DFT results

Nb4W3 [R-3m], Mo substituting for Nb (next to 5 Nb and 3 W), 1 in 16 by r2SCAN meta-GGA => a-axis lattice constant 4.568 angstrom, unit-cell parameter c 19.56 angstrom, average bond length at the dopant site (8 nearest neighbors) 2.768 angstrom, lattice volume change on a per-atom basis -0.437 %
In3Pd12Co [P4/mmm, #123], neutral missing In atom (site 1 of 2), simulation box of 32 atoms by DFT (PBEsol) => DOS near EF (about ±0.4 eV) 1.018 states/eV per atom, electron spin polarization in an energy window around EF -18.29 %, total magnetization of the cell 5.879 Bohr magnetons, maximum site-projected spin moment 2.081 Bohr magnetons
RhCu2Se4 [P2/m, #10], substitutional P on the Se site (next to 2 Cu and 2 Rh), 1/16 substitution by PET-OMAD-S (machine-learned potential) => substitution energy 0.58 eV
ZnCuMg6 (100) [I4/mmm, #139], t_film = 4.4 Å by HSE06 hybrid DFT (remark: doubtful) => work function 3.59 eV
NiOsY2Ge4 [Pm, #6] by PET-OMat-S (machine-learned potential) => average volume per atom 19.0 Å³ per atom
GaAu2Mg3Ca2 [Cm, #8], neutral missing Au atom (next to 3 Ca, 1 Ga and 5 Mg), simulation box of 48 atoms by r2SCAN meta-GGA => mean outward displacement of first-shell atoms from the defect site -0.006 angstrom, largest displacement of a host atom 0.112 angstrom
ordered GaAs0.8Sb0.2 [I-4, #82], neutral interstitial Sb, simulation box of 40 atoms by HSE06 hybrid DFT => theoretical widest gap in the density of states around EF 0.548 eV, theoretical E_gap (HOMO-LUMO) 0.000 eV
ordered MoS1.25Se0.5Te0.25 [Pm, #6], 2D slab, 2-layer slab by HSE06+D3 => theoretical Eg^dir 1.607 eV
ordered RuGe0.25Si0.75 [P4/mmm, #123], substitutional In on the Ge site, 1/4 substitution by DFT (PBEsol) => DOS near EF (about ±0.4 eV) 0.221 states/eV per atom
MnNiSTe [R3m], sheet, 2 layers by rVV10 => net magnetization 0.85 μB per atom
CuHfGeSi (100) [P4/nmm, #129], t_film = 11.1 Å by DFT (PBEsol) => DOS near EF (about ±0.2 eV) 0.463 states/eV per atom
Nb2S [C2/m, #12], substitutional N on the S site (site 1 of 2), 1/12 substitution by r2SCAN meta-GGA => DOS near EF (about ±0.4 eV) 0.536 states/eV per atom